According to DFT-r2SCAN, Ni13Pd4PtIn6N4 in P4/mmm has a volume of 13 Å³ per atom.